Computed values

amorphous InGaZnO4 with 6.9 OH per nm², band of the bend of OH bonded to Ga and W (the higher in wavenumber of 2 such; one mode per cell) at the reacting site before the step O-H* + O-WF5* → (O)2WF4* + HF (earlier: WF6 binds at O-H and loses F as HF), 1.2 nm² cell | r2SCAN+rVV10 (remark: such values missed their lab check in r2SCAN+rVV10; one small patch, and a learned potential made the glass) | harmonic normal-mode frequency 941 cm-1 | harmonic vibrational frequency upon H-to-D isotopic substitution 746 cm-1
amorphous HfO$_{2}$ on an amorphous InGa$_{3}$Zn$_{2}$O$_{8}$ substrate, added Al atom (bonded to 5 O at 1.80 to 1.94 Å; 1.2 Å into the amorphous InGa3Zn2O8 from the interface) at Al on Ga's site with added H (charge +1; 1.4 Å into the amorphous InGa3Zn2O8 from the interface) in a stack | PBEsol ΔSCF on HSE06 geometries (remark: atoms' shifts narrowly missed their lab check; one small model of the interface) | Al 2p peak position (binding energy, amorphous InGa$_{3}$Zn$_{2}$O$_{8}$ VBM at zero, calibrated to one experimental peak) 72.81 eV
am-Ga$_{2}$O$_{3}$, O atom (bonded to 3 Ga; 3.68 Å from the defect) at interstitial H (charge +1; as a hydroxyl; nearest metals Ga at 2.3 Å, Ga at 2.4 Å, Ga at 2.4 Å, Ga at 2.5 Å and Ga at 2.9 Å) | r2SCAN (remark: not checked against measurements; a learned potential made the glass; without the cell's charged background, about 0.2 eV higher per unit of positive charge; with the core hole its sign may differ) | initial-state ΔBE(O 1s) vs. the O mean in the defect-free film 0.00 eV | initial-state O 1s core-level shift (CLS) from the same atom's binding energy in the pristine structure 0.15 eV
Zr in P6$_{3}$/mmc, no. 194, migration of the beryllium interstitial | optB86b-vdW on r2SCAN geometries (remark: the same calculation in r2SCAN missed its lab check) | E$_{saddle}$,max − E$_{sub}$ 1.30 eV
aqueous oxidation of the Si-H bond of Si(OH)-H on an edge of a ten-atom cage cut from silicon and capped with H, as on a (100) face (a cluster model of silicon) by peracetic acid with HF, 3 further explicit waters, etchant at 1 mol/L, its parts already together, multistep oxidation | LC-ωPBE-D3(BJ)/SMD//B3LYP-D4 (remark: this method missed its lab check; the change with temperature is unreliable) | log10 of the Eyring rate constant per bond (s⁻¹) at 80 °C and 1 M preassociated etchant -5.6
amorphous Si$_{3}$N$_{4}$ with one added Fe atom, charge +3, Fermi level at mid-gap, mean over cells' lowest sites | r2SCAN+rVV10 on r2SCAN geometries (remark: not checked against measurements; a learned potential made the glass; charge or spin leaves the guest in some cells; the guest binds to a flaw of the glass in some cells) | heat of solution relative to bulk Fe 4.01 eV | solution energy relative to an isolated Fe atom -0.87 eV
a-InGaZnO (In:Ga:Zn = 2:1:1), O atom (neighbours Ga at 1.82 Å (which has 4 O), In at 2.25 Å (6 O), In at 2.31 Å (6 O), In at 2.39 Å (6 O); 2.19 Å from the defect) at an O vacancy (charge +2; the missing O was bonded to 2 In and 1 Ga; nearest metals In at 2.0 Å, In at 2.3 Å, Ga at 2.5 Å, In at 3.1 Å and In at 3.4 Å), 1 eV broadening, energy scale calibrated to ZnO's measured peak | r2SCAN with half a core hole (remark: not checked against measurements; a learned potential made the glass; includes a lasting rearrangement of the glass) | O K-edge σ$_{abs}$ at peak 1 of 2 1.12 Mb | cross section at the 2nd of 2 maxima in the O K-edge NEXAFS 1.14 Mb
trimethylsilylated α-cristobalite SiO$_{2}$(101) (2.4 OSiMe3/nm², 2.4 OH/nm²), C atom (in a molecule with no bond to the surface; bonded to H, O and C) of intact adsorbed benzaldehyde, coverage 0.61 per nm² | HSE06 ΔSCF on r2SCAN+rVV10 geometries (remark: not checked against measurements; one of several forms of this termination; at best metastable, as a reacted form is lower; less sure, as electrons probably drifted into a level that the hole pulls down) | core-level C 1s binding-energy shift (relative to C bonded to H, O and C in gaseous benzaldehyde) -0.63 eV
gaseous Mo(EtCp)(CO)2, name: dicarbonyl(ethylcyclopentadienyl)molybdenum | G0W0@ωB97X-D3(BJ)//ωB97X-D3(BJ) (remark: not checked against measurements) | electron binding energy of occupied level 19, numbered downward from the highest with degenerate levels taken together 17.6 eV | electron binding energy of occupied level 20, numbered downward from the highest with degenerate levels taken together 17.9 eV | electron binding energy of occupied level 21, numbered downward from the highest with degenerate levels taken together 17.9 eV | electron binding energy of occupied level 22, numbered downward from the highest with degenerate levels taken together 18.0 eV | electron binding energy of occupied level 23, numbered downward from the highest with degenerate levels taken together 18.4 eV | electron binding energy of occupied level 24, numbered downward from the highest with degenerate levels taken together 20.6 eV
an O vacancy with added 2 H near the interface of amorphous SiO2 on β-Ga2O3(-201), 1.0 Å into the β-Ga2O3 from interface 1 | r2SCAN (remark: one site in one model; one charge is only metastable; includes a wider rearrangement of the stack; its depth differs with its charge; the same calculation in HSE06 missed its lab check) | (+2/+1) charge transition level above the VBM of β-Ga$_{2}$O$_{3}$ 3.03 eV
AlN in the NaCl (B1) structure containing 6.25% magnesium and 2.08% tungsten on the metal sites, stress-free, one quasi-random Al44Mg3WN48 cell | r2SCAN+rVV10 | volume per cation site 16.73 Å3
gas-phase silylation Rh(EtCp)(cod) + SiH4 → Rh(SiH3)(cod) + EtCpH, EtCpH: 1-ethylcyclopentadiene, cod: 1,5-cyclooctadiene | transition-state theory with Eckart tunneling on ωB97M-V//ωB97X-D3(BJ) (remark: not checked against measurements; part of the path wasn't followed, so the barrier may be higher; a lower saddle may exist) | common logarithm of the limiting high-pressure reaction probability per collision at 100 °C -24.5 | common logarithm of the limiting high-pressure reaction probability per collision at 200 °C -20.1 | common logarithm of the limiting high-pressure reaction probability per collision at 300 °C -17.2 | common logarithm of the limiting high-pressure reaction probability per collision at 400 °C -15.2
GaN(0001), with OH on three in four of the top Ga atoms and H2O on the rest, Zn atom (in C2H5Zn; bonded to C, and to 3 O of the surface) of the adsorbed product of the step O-H* + ZnEt2 → O-ZnEt* + C2H6, coverage 0.95 per nm² | PBEsol ΔSCF on r2SCAN+rVV10 geometries (remark: not checked against measurements; the slab has an unscreened polarization field; the surface is metastable, as it has a lower form; the product may have lower forms) | ΔE$_{B}$(Zn 2p3/2) relative to Zn bonded to 2 C in gas-phase DEZ -2.49 eV
(10-14) surface of NiCl$_{2}$, ligand transfer Cl* + SiI(CH3)3 → I* + SiCl(CH3)3, which hands I to a top Ni atom (originally bonded to 5 Cl), 1.44 nm² cell | rev-vdW-DF2//r2SCAN+rVV10 (remark: r2SCAN+rVV10 missed its lab check on barriers) | forward activation barrier starting from the adsorbed reactant 0.96 eV | E$_{TS}$ − E$_{separated}$ reactants 0.22 eV | E$_{a}$,rev (from the adsorbed products) 0.48 eV
amorphous Ga-Zn-O with Ga:Zn = 1:2, O atom (bonded to 4 Zn; 3.28 Å from the defect) at an O vacancy holding one H (charge -1; as H on metal; the missing O was bonded to 1 Ga and 2 Zn; nearest metals Zn at 1.5 Å, Ga at 1.6 Å, Zn at 1.9 Å, Ga at 3.2 Å and Zn at 3.2 Å) | r2SCAN (remark: such values missed their lab check; a learned potential made the glass; metals trap two of the electrons, and in HSE06 such forms are almost never as stable as charge +1) | ¹⁷O NMR quadrupolar coupling parameter C_Q 0.99 MHz | EFG asymmetry parameter η 0.06
gallium vacancy near the interface of SiO$_{2}$ with the (1-100) surface of GaN, 4.3 Å into the GaN from interface 2, at a site bonded to 4 N | HSE06 (remark: one site in one model; this method missed its lab check) | E$_{t}$ − E$_{v}$ (-1/-2), a-SiO$_{2}$ 3.14 eV | (-1/-2) charge transition level below the CBM of amorphous SiO$_{2}$ 4.33 eV | -2/-3 CTL relative to the GaN VBM 2.41 eV | (-2/-3) charge transition level below the CBM of GaN 0.80 eV | E$_{t}$ − E$_{v}$ (-2/-3), a-SiO$_{2}$ 3.68 eV | (-2/-3) charge transition level below the CBM of amorphous SiO$_{2}$ 3.80 eV